Simulation summary

Compound & System & Method & Remark & Result \\
\hline
Pca2_1 ZrO$_{2}$ (111) slab in vacuum (5 cation layers) & polarization along c, H$_{2}$O adsorbed on both sides, 3 per side per 46 Å² surface cell & one-shot HSE06 on r²SCAN+rVV10 orbitals and geometries & this method missed its lab check; sensitive to the arrangement of H; the k-mesh can miss a band edge & ionisation potential from the bulk valence band maximum at the positively polarised face 6.48 eV; ionization energy from the bulk VBM at the negative polar surface 8.21 eV \\
Pca2_1 Hf$_{0.5}$Zr$_{0.5}$O$_{2}$ (110) slab in vacuum (6 cation layers) & [001] polar axis, Hf and Zr on alternating atomic planes, pristine surfaces & HSE06 on r²SCAN+rVV10 geometries & not checked against measurements; the k-mesh can miss a band edge & ionisation energy (mean of both faces) 6.55 eV; E$_{vac}$ − E$_{CBM}$ averaged over both faces 1.42 eV; calculated electronic band gap (counting any surface states) 5.13 eV \\
Pca2_1 HfO$_{2}$ (011) slab in vacuum (10 cation layers) & polar axis [001], no adsorbates & r²SCAN+rVV10 & not checked against measurements; it may have no barrier to the lower form; only metastable; the k-mesh can miss a band edge & ionization energy at the positive polar face 3.39 eV; ionization energy of the negative polar surface 6.32 eV; electron affinity E$_{vac}$ − E$_{C}$ on the side with positive bound polarization charge 1.74 eV; electron affinity χ of the negatively poled surface 4.67 eV; calculated electronic band gap (counting any surface states) 1.65 eV \\